DFT results

At the HSE06 on r2SCAN geometries level, an O atom (neighbours Zn at 1.96 Å (which has 5 O), Zn at 2.01 Å (4 O), In at 2.11 Å (5 O), Ga at 2.18 Å (5 O); 3.49 Å from the defect) at an O vacancy holding one H (charge 0; as H on metal; the missing O was bonded to 2 In, 1 Ga and 1 Zn; nearest metals Ga at 2.1 Å, In at 2.2 Å, Zn at 2.3 Å, In at 2.3 Å and Zn at 3.3 Å) in amorphous InGaZnO4 (remark: not checked against measurements; a learned potential made the glass; the structure isn't a minimum in HSE06; it may ionize in a larger cell; this form is never the stable one in HSE06) shows an isotropic hyperfine interaction constant of the ¹⁷O nucleus of -82.0 MHz, a ¹⁷O HFC tensor principal value of least magnitude of -70.0 MHz, a principal value of A(¹⁷O) with the second-largest magnitude of -70.0 MHz and a largest-magnitude principal component of the oxygen-17 hyperfine interaction of -107 MHz.
According to LAK on r2SCAN geometries, an O atom (neighbours Ga at 1.90 Å (which has 3 O), Zn at 1.97 Å (4 O), Zn at 2.09 Å (5 O), Zn at 2.20 Å (4 O); 2.43 Å from the defect) at an O vacancy holding one H (charge 0; as H on metal; the missing O was bonded to 1 Ga and 2 Zn; nearest metals Ga at 1.7 Å, Zn at 1.8 Å, Zn at 2.2 Å, Zn at 2.6 Å and Ga at 3.2 Å) in amorphous indium gallium zinc oxide with an atomic ratio of In:Ga:Zn = 1:3:6 (remark: not checked against measurements; a learned potential made the glass; this form is never the stable one in HSE06) has an isotropic hyperfine interaction constant of the ¹⁷O nucleus of -7.8 MHz, a ¹⁷O HFC tensor principal value of least magnitude of -0.8 MHz, a principal value of A(¹⁷O) with the second-largest magnitude of -1.6 MHz and a largest-magnitude principal component of the oxygen-17 hyperfine interaction of -20.9 MHz.
According to LAK on r2SCAN geometries, an O atom (neighbours Ga at 1.89 Å (which has 4 O), Zn at 1.90 Å (3 O), Ga at 1.93 Å (4 O); 2.42 Å from the defect) at an O vacancy (charge +1; the missing O was bonded to 1 In, 2 Ga and 1 Zn; nearest metals Ga at 1.8 Å, Ga at 1.9 Å, In at 2.2 Å, Zn at 2.2 Å and In at 3.7 Å) in amorphous In-Ga-Zn oxide (In:Ga:Zn = 2:1:1) (remark: not checked against measurements; a learned potential made the glass; this form is never the stable one in HSE06) has an isotropic hyperfine interaction constant of the ¹⁷O nucleus of -60.2 MHz, a ¹⁷O HFC tensor principal value of least magnitude of -52.0 MHz, a principal value of A(¹⁷O) with the second-largest magnitude of -52.2 MHz and a largest-magnitude principal component of the oxygen-17 hyperfine interaction of -76.4 MHz.
According to r2SCAN meta-GGA, an O atom (neighbours Zn at 1.98 Å (which has 4 O), In at 2.06 Å (4 O), In at 2.18 Å (6 O), In at 2.20 Å (6 O); 3.22 Å from the defect) at an O vacancy (charge +1; the missing O was bonded to 3 In and 1 Zn; nearest metals Zn at 2.0 Å, In at 2.1 Å, In at 2.5 Å, In at 3.0 Å and Zn at 3.6 Å) in amorphous indium gallium zinc oxide with an atomic ratio of In:Ga:Zn = 4:2:3 (remark: not checked against measurements; a learned potential made the glass; it may ionize in a larger cell; this form is never the stable one in HSE06) has an isotropic hyperfine interaction constant of the ¹⁷O nucleus of -34.3 MHz, a ¹⁷O HFC tensor principal value of least magnitude of -27.6 MHz, a principal value of A(¹⁷O) with the second-largest magnitude of -27.9 MHz and a largest-magnitude principal component of the oxygen-17 hyperfine interaction of -47.3 MHz.
At the LAK on r2SCAN geometries level, an O atom (neighbours Ga at 1.82 Å (which has 3 O), Zn at 1.94 Å (4 O), In at 2.14 Å (6 O); 2.84 Å from the defect) at an O vacancy (charge +1; the missing O was bonded to 3 Ga; nearest metals Ga at 1.7 Å, Ga at 2.0 Å, Ga at 2.1 Å, Ga at 2.8 Å and Ga at 3.4 Å) in amorphous indium gallium zinc oxide with an atomic ratio of In:Ga:Zn = 1:4:1 (remark: not checked against measurements; a learned potential made the glass; this form is never the stable one in HSE06) shows an isotropic hyperfine interaction constant of the ¹⁷O nucleus of -55.0 MHz, a ¹⁷O HFC tensor principal value of least magnitude of -44.3 MHz, a principal value of A(¹⁷O) with the second-largest magnitude of -45.0 MHz and a largest-magnitude principal component of the oxygen-17 hyperfine interaction of -75.9 MHz.
According to LAK on r2SCAN geometries, an O atom (neighbours Ga at 1.87 Å (which has 3 O), Zn at 1.95 Å (4 O), Zn at 2.07 Å (4 O), In at 2.31 Å (6 O); 3.16 Å from the defect) at an O vacancy (charge +1; the missing O was bonded to 1 Ga and 2 Zn; nearest metals Ga at 1.8 Å, Zn at 2.0 Å, Zn at 2.4 Å, Zn at 3.5 Å and Zn at 3.7 Å) in amorphous In-Ga-Zn oxide (In:Ga:Zn = 1:1:2) (remark: not checked against measurements; a learned potential made the glass; this form is never the stable one in HSE06) has an isotropic hyperfine interaction constant of the ¹⁷O nucleus of -45.0 MHz, a ¹⁷O HFC tensor principal value of least magnitude of -34.9 MHz, a principal value of A(¹⁷O) with the second-largest magnitude of -35.1 MHz and a largest-magnitude principal component of the oxygen-17 hyperfine interaction of -65.1 MHz.
According to HSE06 on r2SCAN geometries, an O atom (neighbours Zn at 1.97 Å (which has 5 O), Zn at 1.97 Å (4 O), Zn at 2.00 Å (4 O); H at 2.26 Å; 2.26 Å from the defect) with the most spin in its sphere at interstitial H (charge 0; as H on metal; nearest metals Zn at 1.8 Å, Zn at 1.9 Å, Zn at 2.9 Å, Zn at 2.9 Å and Ga at 3.2 Å) in amorphous indium gallium zinc oxide with an atomic ratio of In:Ga:Zn = 1:1:4 (remark: a learned potential made the glass; this form is never the stable one in HSE06) has an isotropic hyperfine interaction constant of the ¹⁷O nucleus of -55.0 MHz, a ¹⁷O HFC tensor principal value of least magnitude of -6.0 MHz, a principal value of A(¹⁷O) with the second-largest magnitude of -7.0 MHz and a largest-magnitude principal component of the oxygen-17 hyperfine interaction of -154 MHz.
According to HSE06 on r2SCAN geometries, an O atom (neighbours Zn at 1.95 Å (which has 4 O), Zn at 1.96 Å (4 O), Zn at 1.96 Å (3 O), Zn at 2.08 Å (4 O); 2.51 Å from the defect) at interstitial H (charge 0; as H on metal; nearest metals Zn at 1.7 Å, Zn at 1.7 Å, Zn at 2.4 Å, Zn at 2.7 Å and Zn at 2.8 Å) in amorphous oxide of In and Zn in the atomic ratio 1:5 (remark: a learned potential made the glass; this form is never the stable one in HSE06) has an isotropic hyperfine interaction constant of the ¹⁷O nucleus of -19.1 MHz, a ¹⁷O HFC tensor principal value of least magnitude of -5.2 MHz, a principal value of A(¹⁷O) with the second-largest magnitude of -5.5 MHz and a largest-magnitude principal component of the oxygen-17 hyperfine interaction of -46.6 MHz.
At the r2SCAN meta-GGA level, an O atom (neighbours Ga at 1.83 Å (which has 4 O), Ga at 1.85 Å (4 O), In at 2.18 Å (5 O); 3.12 Å from the defect) at an O vacancy (charge +1; the missing O was bonded to 1 In and 2 Ga; nearest metals Ga at 2.1 Å, In at 2.1 Å, Ga at 2.6 Å, Ga at 2.9 Å and Ga at 3.4 Å) in amorphous oxide of In and Ga in the atomic ratio 1:5 (remark: not checked against measurements; a learned potential made the glass; it may ionize in a larger cell; this form is never the stable one in HSE06) shows an isotropic hyperfine interaction constant of the ¹⁷O nucleus of -61.8 MHz, a ¹⁷O HFC tensor principal value of least magnitude of -59.0 MHz, a principal value of A(¹⁷O) with the second-largest magnitude of -59.2 MHz and a largest-magnitude principal component of the oxygen-17 hyperfine interaction of -67.2 MHz.
At the LAK on r2SCAN geometries level, an O atom (neighbours Zn at 1.97 Å (which has 4 O), In at 2.15 Å (6 O), In at 2.17 Å (6 O); H at 2.26 Å; 2.26 Å from the defect) at interstitial H (charge 0; as H on metal; nearest metals Zn at 1.7 Å, In at 2.5 Å, Zn at 3.1 Å, In at 3.1 Å and In at 3.3 Å) in amorphous In-Ga-Zn oxide (In:Ga:Zn = 5:1:6) (remark: a learned potential made the glass; the structure isn't a minimum in HSE06; this form is never the stable one in HSE06) shows an isotropic hyperfine interaction constant of the ¹⁷O nucleus of -61.0 MHz, a ¹⁷O HFC tensor principal value of least magnitude of -22.0 MHz, a principal value of A(¹⁷O) with the second-largest magnitude of -23.0 MHz and a largest-magnitude principal component of the oxygen-17 hyperfine interaction of -139 MHz.
According to LAK on r2SCAN geometries, an O atom (neighbours Ga at 1.82 Å (which has 3 O), Ga at 1.90 Å (4 O), Ga at 1.96 Å (5 O); 2.89 Å from the defect) at an O vacancy (charge +1; the missing O was bonded to 2 Ga and 1 Zn; nearest metals Ga at 1.9 Å, Zn at 2.0 Å, Ga at 2.2 Å, Ga at 3.2 Å and Ga at 3.5 Å) in amorphous oxide of Ga and Zn in the atomic ratio 2:1 (remark: not checked against measurements; a learned potential made the glass; this form is never the stable one in HSE06) has an isotropic hyperfine interaction constant of the ¹⁷O nucleus of -71.0 MHz, a ¹⁷O HFC tensor principal value of least magnitude of -56.0 MHz, a principal value of A(¹⁷O) with the second-largest magnitude of -57.0 MHz and a largest-magnitude principal component of the oxygen-17 hyperfine interaction of -101 MHz.
According to HSE06 on r2SCAN geometries, an O atom (neighbours Zn at 1.91 Å (which has 3 O), Zn at 1.97 Å (4 O), Zn at 1.99 Å (4 O), In at 2.42 Å (6 O); 2.49 Å from the defect) at an O vacancy holding two H (charge +1; as two H on metals; the missing O was bonded to 2 In and 2 Zn; nearest metals Zn at 1.8 Å, Zn at 2.4 Å, In at 2.5 Å, In at 2.6 Å and Zn at 2.7 Å) in amorphous oxide of In and Zn in the atomic ratio 1:3 (remark: a learned potential made the glass; the structure isn't a minimum in HSE06; this form is never the stable one in HSE06) has an isotropic hyperfine interaction constant of the ¹⁷O nucleus of -22.9 MHz, a ¹⁷O HFC tensor principal value of least magnitude of 4.7 MHz, a principal value of A(¹⁷O) with the second-largest magnitude of 4.9 MHz and a largest-magnitude principal component of the oxygen-17 hyperfine interaction of -78.4 MHz.